First-principles data

formula; space group; method; result
AcNpSe4Tl2; P2/m, #10; r2SCAN+rVV10; "electron effective mass me* along the b direction 0.78 m_0; effective electron mass at 6° to the a direction 1.6 m_0; me* (6° from c*) 4.1 m_0"
CsF12K2V3; P-1, #2; r2SCAN+U shifted to the HSE06 gap; "zero-frequency electronic refractive index 1.47; optical dielectric constant 2.16; real refractive index (589 nm) 1.48; birefringence Δn at long wavelengths 0.038; Δn at 589 nm 0.035; Abbe number 34"
scheelite-type BaWO4; I41/a; hybrid DFT (HSE06); calculated bandgap energy 6.34 eV
Al2MnZr6; P-62m, #189; DFT (r2SCAN); "electric field gradient (EFG) Vzz at manganese nuclei 7.01 ×10²¹ V/m²; asymmetry parameter η of the Mn EFG tensor 0.04; unsigned quadrupole coupling constant (QCC) of Mn 56.0 MHz; highest-frequency Mn NQR line 16.8 MHz; electric field gradient (EFG) Vzz at aluminum nuclei 3.23 ×10²¹ V/m²; asymmetry parameter η of the Al EFG tensor 0.02"
CuHfPt2; I4/mmm, #139; DFT (r2SCAN); "interband part of Im ε(ω) at a photon energy of 3 eV 19; interband part of Im ε(ω) at a photon energy of 5 eV 11"
Ag2BaBi2; P4/nmm, #129; r2SCAN+rVV10; "Ba 5p electron count per atom (filled states) 6.0; occupied Ba 5p band centre relative to EF -13.96 eV; Ag 4d electron count per atom (filled states) 9.9; occupied Ag 4d band centre relative to EF -4.81 eV; Bi 6s electron count per atom (filled states) 1.9; occupied Bi 6s band centre relative to EF -10.95 eV"
nickeline (nickel arsenide); P63/mmc, #194; DFT (r2SCAN); "width of the photon-energy range with hyperbolic dispersion 0.00 eV; ⟨ε2^inter⟩ (800–2500 nm) 34"
C10H8CdCl2N2; C2/c, #15; r2SCAN+rVV10; ΔHf -0.19 eV per atom